DFT results

formula	system	functional	remark	result
bare a-HfO2	reaction RuCp2 → Ru(C5H5)* + C5H5* (RuCp2 = bis(cyclopentadienyl)ruthenium), 1.19 nm² cell	HSE06-D3(BJ)//r2SCAN+rVV10	not checked against measurements; one patch of a glass that a learned potential made	reaction energy (from the separated reactants to the adsorbed products) -1.05 eV
bare Ru(0001) slab	reaction [C9H15N2]* + HfCl4 → Cl* + [C9H15N2]HfCl3* at a full inhibitor layer of 1,3-diisopropylimidazol-2-ylidene (bound by IiPr → C9H15N2* + ½ H2; 1.9 per nm²), 1.57 nm² cell	optB88-vdW//r2SCAN+rVV10	not checked against measurements	transition-state energy (relative to the separated reactants) 1.63 eV; activation barrier (from the adsorbed state) 2.24 eV; reaction energy (from the separated reactants to the adsorbed products) 0.13 eV
bare Cu(111) slab	tricarbonyl(trimethylenemethane)ruthenium adsorbed, 0.88 nm² cell	r2SCAN+rVV10	a lower, reacted state exists	molecular adsorption energy (negative if bound) -0.74 eV
amorphous Si3N4 with surface densities of 4.3 NH2 and 4.3 NH per nm²	reaction Ru(tmm)(CO)3 → Ru(tmm)(CO)2* + CO (Ru(tmm)(CO)3 = tricarbonyl(trimethylenemethane)ruthenium) at a full inhibitor layer of phenol (bound by phenol → C6H5O* + H*; 1.7 per nm²), 1.16 nm² cell	optB88-vdW//r2SCAN+rVV10	not checked against measurements; its edge-sharing tetrahedra may be unusually reactive; one patch of a glass that a learned potential made; the slab has a lower form	reaction energy (from the separated reactants to the adsorbed products) 0.15 eV; reaction energy (from the separated reactants to the separated products) 0.28 eV
bare W(110)	bis(tert-butylimido)bis(dimethylamido)molybdenum adsorbed on a full inhibitor layer of aniline (bound by aniline → C6H6N* + ½ H2; 2.7 per nm²), less one molecule per cell,, 1.48 nm² cell, gas at 10 Pa	transition-state theory on r2SCAN+rVV10	not checked against measurements; with estimated vibrations	log10 of the equilibrium fractional coverage by the intact molecule, ignoring reactions (250 °C) -4.7
a-Ta2O5 with a surface OH coverage of 4.7 per nm²	reaction O-H* + MoCp2H2 → O-MoH(C5H5)2* + H2 (MoCp2H2 = bis(cyclopentadienyl)dihydridomolybdenum), 1.27 nm² cell	rev-vdW-DF2//r2SCAN+rVV10	not checked against measurements; a structure isn't fully relaxed; one patch of a glass that a learned potential made; the slab has a lower form	reaction energy (from the separated reactants to the adsorbed products) -1.06 eV; reaction energy (from the separated reactants to the separated products) -0.99 eV; desorption energy of the gaseous product 0.07 eV
a-SiO2 with a surface OH coverage of 4.1 per nm²	reaction O-[C3H9Si]* + Y(MeCp)3 → O-Y(MeCp)2* + [C3H9Si]MeCp (Y(MeCp)3 = tris(methylcyclopentadienyl)yttrium) at a full inhibitor layer of (dimethylamino)trimethylsilane (bound by SiMe3(NMe2) + H* → SiC3H9* + C2H7N; 2.8 per nm²), less one molecule per cell,, 1.45 nm² cell, gas at 10 Pa	transition-state theory on ωB97M-V//r2SCAN+rVV10	not checked against measurements; a higher saddle may lie on the way; from a constrained structure, not a true saddle; one patch of a glass that a learned potential made; the slab has a lower form; with estimated vibrations	log10 of the net rate per site in s⁻¹, ignoring competing reactions (150 °C) -32.2; log10 of the net rate per site in s⁻¹, ignoring competing reactions (250 °C) -26.7; log10 of the net rate per site in s⁻¹, ignoring competing reactions (350 °C) -22.9
bare Pt(111) slab	tricarbonyl(trimethylenemethane)ruthenium adsorbed on a full inhibitor layer of acetic acid (bound by AcOH → C2H3O2* + ½ H2; 7.2 per nm²), 1.67 nm² cell, gas at 10 Pa	transition-state theory on rev-vdW-DF2//r2SCAN+rVV10	not checked against measurements; with estimated vibrations	log10 of the equilibrium fractional coverage by the intact molecule, ignoring reactions (250 °C) -11.8